DFT results

C54 titanium digermanide(100) surface, thickness t = 6.3 Å / DFT-LDA / D(E) averaged from about 0.2 eV below to about 0.2 eV above EF: 0.890 states/eV per atom
RhO2 (space group P42/mnm), (100) surface, 8.9 Å film / SevenNet-l3i5 (machine-learned potential) / surface energy γ: 1.47 J m⁻²